Computed values

When β-CuCNS (space group P6<sub>3</sub>mc) is calculated with DFT (PBEsol) (remark: doubtful: two programs disagree under PBEsol), the lowest zone-centre optic mode frequency (negative when imaginary) is 17.39 cm⁻¹.
We ran rigid-ion Morse (force field) on dibarium germanate (space group I4/mmm) (+2% uniaxial deformation along [001], cell otherwise fixed) and found that its lowest zone-centre optic mode frequency (negative when imaginary) is 100.2 cm⁻¹.
When HgK<sub>2</sub>F<sub>5</sub> (space group P4/mmm) is calculated with r2SCAN meta-GGA, the lowest zone-centre optic mode frequency (negative when imaginary) is -57.37 cm⁻¹.
We ran r2SCAN meta-GGA on Ni<sub>4</sub>PtZr (space group F-43m) (at 2.5 gigapascals) and found that its lowest zone-centre optic mode frequency (negative when imaginary) is 130.3 cm⁻¹.
When VTiSiC3 (space group P3m1) (at 3 GPa) is calculated with r2SCAN meta-GGA, the lowest zone-centre optic mode frequency (negative when imaginary) is 105.2 cm⁻¹.
We ran DFT (PBEsol) on HfMnCl<sub>6</sub> (space group R-3) and found that its lowest zone-centre optic mode frequency (negative when imaginary) is 83.66 cm⁻¹.
We ran HSE06 hybrid DFT on TaSnK<sub>2</sub>O<sub>6</sub> (space group Fm-3m) and found that its lowest zone-centre optic mode frequency (negative when imaginary) is 168.0 cm⁻¹.
When NiAs-type IrSb (uniaxial [1-100] strain of +3.6%) is calculated with MACE-MPA-0 (machine-learned potential), the lowest zone-centre optic mode frequency (negative when imaginary) is 65.28 cm⁻¹.
When Mg<sub>2</sub>Na<sub>2</sub>AsSb (space group P4mm) is calculated with DFT (PBEsol), the lowest zone-centre optic mode frequency (negative when imaginary) is 78.39 cm⁻¹.
When Mg<sub>5</sub>BaP<sub>4</sub> (space group P-3m1) is calculated with optB88-vdW, the lowest zone-centre optic mode frequency (negative when imaginary) is 80.15 cm⁻¹.
When BiMgKBr<sub>6</sub> (space group P312) is calculated with r2SCAN meta-GGA, the lowest zone-centre optic mode frequency (negative when imaginary) is 27.40 cm⁻¹.
We ran PET-OMat-S (machine-learned potential) on Al<sub>2</sub>CuPt<sub>3</sub>Y<sub>2</sub> (space group P3m1) and found that its lowest zone-centre optic mode frequency (negative when imaginary) is 64.99 cm⁻¹.
When InGa2SbAs2 (space group Cm) is calculated with r2SCAN meta-GGA, the lowest zone-centre optic mode frequency (negative when imaginary) is 58.72 cm⁻¹, the average lattice thermal conductivity at 300 K is 17.64 W/(m·K) and the average lattice thermal conductivity of the isotopically pure crystal at 300 K is 17.80 W/(m·K).
When SrAl2Si2O8 (space group P-3) (on the lattice of BaAl2Si2O8) is calculated with DFT (PBEsol), the lowest zone-centre optic mode frequency (negative when imaginary) is 78.10 cm⁻¹.
When gallium monosulfide (space group R-3m) (+2.25% shear, axes [11-20] and [0001]) is calculated with DFT-LDA, the lowest zone-centre optic mode frequency (negative when imaginary) is 71.85 cm⁻¹.
When Ga<sub>3</sub>InTe<sub>2</sub>Se<sub>2</sub> (space group R3m) (+1% biaxial strain in (0001), no Poisson relaxation) is calculated with rVV10, the lowest zone-centre optic mode frequency (negative when imaginary) is 18.65 cm⁻¹.
When Cu<sub>3</sub>CdO<sub>4</sub> (space group R3m) is calculated with PET-OMat-S (machine-learned potential), the lowest zone-centre optic mode frequency (negative when imaginary) is 31.77 cm⁻¹.
We ran PET-OMat-S (machine-learned potential) on InPdMg<sub>4</sub> (space group I422) and found that its lowest zone-centre optic mode frequency (negative when imaginary) is 84.16 cm⁻¹.
We ran PET-OMat-S (machine-learned potential) on Ga4SnSb2Te (space group I-42m) (at 4 GPa) and found that its lowest zone-centre optic mode frequency (negative when imaginary) is 35.69 cm⁻¹.
We ran r2SCAN meta-GGA on GaAl<sub>3</sub>Mg<sub>2</sub>O<sub>8</sub> (space group Cm) and found that its lowest zone-centre optic mode frequency (negative when imaginary) is 94.72 cm⁻¹, its average high-frequency dielectric constant is 3.252 and its long-wavelength refractive index n<sub>∞</sub> averaged over polarisation directions is 1.803.
When Cd<sub>3</sub>MgGe<sub>2</sub>O<sub>8</sub> (space group R-3m) is calculated with PET-OMat-S+D3(BJ) (machine-learned potential), the lowest zone-centre optic mode frequency (negative when imaginary) is 60.35 cm⁻¹, the average lattice thermal conductivity at 300 K is 6.878 W/(m·K), the in-plane (⊥ c) lattice thermal conductivity at 300 K is 5.660 W/(m·K), the c-axis component of the lattice thermal conductivity tensor at 300 K is 9.313 W/(m·K) and the average lattice thermal conductivity of the isotopically pure crystal at 300 K is 7.039 W/(m·K).
We ran non-SCC DFTB (tight binding) on 15R-SiC (space group R3m) (+1.6% uniaxial strain along [11-20], other dimensions held) and found that its lowest zone-centre optic mode frequency (negative when imaginary) is 167.8 cm⁻¹.
We ran HSE06 hybrid DFT on BaAuIn3 (space group I4mm) (+2% biaxial strain in the (110) plane, other dimensions held) and found that its lowest zone-centre optic mode frequency (negative when imaginary) is 45.40 cm⁻¹.
When MoTiP<sub>2</sub> (space group P-3m1) is calculated with r2SCAN meta-GGA, the lowest zone-centre optic mode frequency (negative when imaginary) is 219.0 cm⁻¹.